First-principles data

Within TM, HfZrTi2Al3 [Amm2, orthorhombic] (remark: doubtful: it includes the strain energy of another functional's geometry) is found to have an energy of mixing from Hf2Ti2Al3 and Zr2Ti2Al3 in the P6/mmm structure of 0.990 meV/atom.